CuIrSc₂ (space group Fm3̄m), neutral Sc-on-Ir antisite (Sc_Ir), 32-atom cell, chemical potentials of the pure elements by vdW-DF3-opt2 (remark: doubtful: it includes the strain energy of another functional's geometry) => defect formation energy 3.1 eV
Ca₃Rh (space group Pnma), (010) surface, film 9.3 angstroms in thickness by LDA => WF 1.7 eV
C₄SiTa₂Zr₄ (space group C2/m) by MACE-MPA-0 (machine-learned potential) => B0 187 GPa
Pt₂SSe₅Sn (space group P3m1), substitutional Te impurity at the S site (Te_S), substitution level 1/4 by r2SCAN+D3(BJ) => a-axis lattice constant 3.744 angstrom, c 16.78 angstrom, ⟨dNN⟩ (dopant site, 3-fold coordination) 2.656 angstrom, per-atom volume change ΔV/V0 1.322 %
ordered Cd₀.₈Hg₀.₂Se (space group R3m), (112̄0) surface, film 4.3 angstroms in thickness by MGGAC => electron affinity 3.7 eV
BaO₈TiV₂ (space group C2/m) by PBEsol => ΔEf -2.8 eV per atom
Pt₃Y₇ (space group P6₃mc), neutral H interstitial (Hᵢ), supercell of 40 atoms by r2SCAN (remark: doubtful: the cells may differ in a second way, such as a distortion that only some of them made, so their differences needn't come from the stated change) => DOS within ~0.4 eV of EF 1.158 states/eV per atom
As₂Ga₅PSb₂ (space group I4̄m2), (100) surface, film 4.1 angstroms in thickness by PBEsol => calculated direct band gap 0.783 eV
F₅K₂MoO (space group I4mm) by HSE06 => density ρ 3.002 g/cm³, average nearest-neighbour interatomic distance 2.104 angstrom, a-axis lattice constant 6.046 angstrom, c 8.630 angstrom, average distance from K to its 12 nearest neighbors 3.048 angstrom
Al₃GaS₄Se₄Zn₂ (space group P222) by MS1 => CBM effective mass 0.27 m0
Al₄Fe₃Ir (space group P4/mmm) by MACE-MPA-0 (machine-learned potential) => atomic volume 12 Å3/atom
Sb₂Se₂Te (space group R3m), substitutional I impurity at the Se site (I_Se) (6-fold site), substitution level 1/14 by LDA (remark: doubtful: the k-points may have missed a band edge, or a crossing of bands) => calculated widest DOS gap near the Fermi level EF 0.463 eV
NNi₆Zn₂ (space group Fm3̄m) by BEEF-vdW => calculated electronic band gap 0.0 eV
LaSO (space group Cmce), (110) surface, 5.4 Å film by r2SCAN => electron affinity 1.7 eV
Cd₃HgSe₃Te (space group P3m1) by r2SCAN => a-axis lattice constant 4.421 angstrom, c 14.42 angstrom
Hf2S3Se (space group P21/m), neutral H interstitial, 24-atom cell by r2SCAN+D3(BJ) => largest atomic shift in the host crystal 0.112 angstrom
SrLaZn2Si2, (11-20) film, about 8 Å thick (on the ordered crystal's own axes), with Gd for the outermost La by r2SCAN => electron spin polarization in an energy window around EF 34.48 %, largest local magnetic moment (spin contribution) 7.210 Bohr magnetons
Fe₂GeMn, (110)-cut slab, around 8 angstroms thick, outermost iron swapped out for cobalt by r2SCAN => calculated electronic band gap 0.0 eV
L12 CuPd₃, (311) surface, film 11.5 angstroms in thickness by HSE06 => WF 4.9 eV
ITaTe₄ (space group P1̄), two-dimensional crystal, 2-layer stack by LDA => ionization potential 5.3 eV
O₁₂UY₆ (space group R3̄), neutral Li interstitial (Liᵢ), 38-atom cell, chemical potentials of the pure elements by HSE06 (remark: doubtful: it includes the strain energy of another functional's geometry) => defect formation energy -1.4 eV
Ca₂Cu₄Ge₃Pd (space group P4̄m2), neutral Ca vacancy (V_Ca), supercell of 30 atoms by r2SCAN+SOC => DOS within ~0.4 eV of EF 0.407 states/eV per atom
AsCd₈Mg₈S₄Te₁₁ (space group C2) by LDA (remark: doubtful: the moment doesn't fit the electron count, so bands are partly filled on this k-mesh) => calculated widest DOS gap near the Fermi level EF 0.918 eV, calculated highest occupied to lowest unoccupied eigenvalue gap 0.000 eV
Ba₆GaSb₂ (space group P6̄2m) by HSE06 => DOS within ~0.4 eV of EF 0.794 states/eV per atom